Simulation summary

HSE06+D3(BJ) run on IFCl2 (space group P-1, triclinic) finished: ΔEf = -0.73 eV atom⁻¹
r²SCAN run on CrZn (space group P4/nmm, tetragonal), in the unit cell of CrAl finished: density of states N(E) averaged over approximately EF ± 0.2 eV = 0.685 states/eV per atom, mean Fermi velocity ⟨vF⟩ = 2.757 10⁵ m/s